DFT results

| compound | case | theory | remark | result |
|---|---|---|---|---|
| polar orthorhombic HfO2 (space group 29) with cation-site Gd at 6.25% and compensating O vacancies on 1.56% of the O sublattice | Hf30Gd2O63 SQS (one configuration), (001) film, in-plane strain -2% biaxial, single domain, long axis labelled 1, polarization axis labelled 3 with its sense taken from the fluorite parent | r2SCAN | not checked against measurements | piezoelectric constant e33 -0.75 C/m²; piezoelectric constant e31 -0.87 C/m²; piezoelectric constant e32 -1.45 C/m²; piezoelectric constant e15 -0.04 C/m²; piezoelectric constant e24 0.74 C/m² |
| polar orthorhombic Hf0.5Zr0.5O2 (space group 29) with cation-site Ho at 6.25% and compensating O vacancies on 1.56% of the O sublattice | zero external stress, one Hf15Zr15Ho2O63 SQS supercell, one domain, index 1 for the long axis and 3 for the polar axis, pointing along P relative to fluorite | PBEsol | not checked against measurements | piezoelectric constant e33 -1.33 C/m²; piezoelectric constant e31 -1.23 C/m²; piezoelectric constant e32 -1.49 C/m²; piezoelectric constant e15 -0.19 C/m²; piezoelectric constant e24 0.70 C/m² |
| wz-AlN with a cation-site La concentration of 16.7% | zero external stress, random alloy modelled by one Al40La8N48 SQS, no domain walls | HSE06 | not checked against measurements | piezoelectric constant e33 1.19 C/m²; piezoelectric constant e31 -0.60 C/m²; piezoelectric constant e15 -0.54 C/m²; piezoelectric constant e31,f of a clamped film -1.00 C/m² |
| wz-Ga0.75Sc0.25N with a cation-site Al concentration of 25% | zero external stress, random alloy modelled by one Ga24Sc12Al12N48 SQS, no domain walls | HSE06 | not checked against measurements | piezoelectric constant e33 1.72 C/m²; piezoelectric constant e31 -0.56 C/m²; piezoelectric constant e15 -0.26 C/m²; piezoelectric constant e31,f of a clamped film -1.34 C/m² |
| polar orthorhombic ZrO2 (space group 29) with cation-site Gd at 6.25% and compensating O vacancies on 1.56% of the O sublattice | Zr30Gd2O63 SQS (one configuration), (001) film, in-plane strain 0% biaxial, single domain, long axis labelled 1, polarization axis labelled 3 with its sense taken from the fluorite parent | r2SCAN | not checked against measurements | piezoelectric constant e33 -1.03 C/m²; piezoelectric constant e31 -1.07 C/m²; piezoelectric constant e32 -1.59 C/m²; piezoelectric constant e15 -0.10 C/m²; piezoelectric constant e24 0.85 C/m² |
| wz-GaN with a cation-site In concentration of 33.3% | (0001) monodomain film, in-plane biaxial strain -1%, a single quasi-random Ga32In16N48 configuration | PBEsol | not checked against measurements | piezoelectric constant e33 0.79 C/m²; piezoelectric constant e31 -0.59 C/m²; piezoelectric constant e15 -0.39 C/m²; piezoelectric constant e31,f of a clamped film -0.82 C/m² |
| Sr/Si co-substituted wurtzite GaN with cation-site fractions of 4.17% Sr and 4.17% Si | zero external stress, random alloy modelled by one Ga44Sr2Si2N48 SQS, no domain walls | r2SCAN | not checked against measurements | piezoelectric constant e33 0.71 C/m²; piezoelectric constant e31 -0.37 C/m²; piezoelectric constant e15 -0.31 C/m²; piezoelectric constant e31,f of a clamped film -0.56 C/m² |
| Mg/Ta co-substituted wurtzite AlN with cation-site fractions of 16.7% Mg and 8.33% Ta | (0001) monodomain film, in-plane biaxial strain +2%, a single quasi-random Al36Mg8Ta4N48 configuration | r²SCAN+rVV10 | not checked against measurements | piezoelectric constant e33 2.38 C/m²; piezoelectric constant e31 -0.47 C/m²; piezoelectric constant e15 -0.15 C/m²; piezoelectric constant e31,f of a clamped film -1.64 C/m² |
| polar orthorhombic HfO2 (space group 29) with cation-site Dy at 18.8% and compensating O vacancies on 4.69% of the O sublattice | zero external stress, one Hf26Dy6O61 SQS supercell, one domain, index 1 for the long axis and 3 for the polar axis, pointing along P relative to fluorite | HSE06 | not checked against measurements; the polar phase is strongly distorted | piezoelectric constant e33 -0.19 C/m²; piezoelectric constant e31 0.08 C/m²; piezoelectric constant e32 -0.18 C/m²; piezoelectric constant e15 0.20 C/m²; piezoelectric constant e24 0.58 C/m² |
| magnesium-doped wurtzite ZnO (25% of cation sites) with dopants only in alternate basal planes | no applied stress or strain, Zn36Mg12O48 cell, mono-domain | PBEsol | not checked against measurements | piezoelectric constant e33 1.34 C/m²; piezoelectric constant e31 -0.62 C/m²; piezoelectric constant e15 -0.48 C/m²; piezoelectric constant e31,f of a clamped film -1.33 C/m² |
| Mg/Si co-substituted wurtzite GaN with cation-site fractions of 25% Mg and 25% Si | zero external stress, random alloy modelled by one Ga24Mg12Si12N48 SQS, no domain walls | HSE06 | not checked against measurements | piezoelectric constant e33 1.07 C/m²; piezoelectric constant e31 -0.43 C/m²; piezoelectric constant e15 -0.27 C/m²; piezoelectric constant e31,f of a clamped film -0.73 C/m² |
| Zn/Hf co-substituted wurtzite AlN with cation-site fractions of 8.33% Zn and 8.33% Hf | (0001) monodomain film, in-plane biaxial strain -3%, a single quasi-random Al40Zn4Hf4N48 configuration | PBEsol | not checked against measurements | piezoelectric constant e33 1.31 C/m²; piezoelectric constant e31 -0.85 C/m²; piezoelectric constant e15 -0.57 C/m²; piezoelectric constant e31,f of a clamped film -1.28 C/m² |